Calculated properties

compound, space group, functional, result
La2CrSbO7, "Imma, No. 74", r2SCAN+U, energy above the convex hull 30 meV/atom; D_calc 6.39 g/cm^3; heat of formation with spin-orbit effects included -2.882 eV atom⁻¹
RbAmTe2, "P63/mmc, No. 194", HSE06, computed minimum direct band gap 1.07 eV
HfTeSe, "C2/m, No. 12", r2SCAN+rVV10, EFG Vzz (Se) 1.51 ×10²¹ V/m²; EFG asymmetry (Se) 0.38
PbCdS2, "R-3m, No. 166", r2SCAN, electron band mass 0.25 mₑ
BaSrBr2F2, P4mm, HSE06, computed energy band gap 6.1 eV
La2PdCu3, "Fmmm, No. 69", r2SCAN, smallest copper–copper separation d_min 2.44 Å; Pd–Cu nearest-neighbor distance 2.57 Å; La–Cu nearest-neighbor distance 3.13 Å; La–Pd nearest-neighbor distance 3.16 Å
CoPdSi, P4/nmm, r2SCAN, V/N 13 Å³ per atom
Sc6Co5Cu, "Immm, No. 71", r2SCAN, electronic density of states at the Fermi level N(EF) 0.40 per eV per atom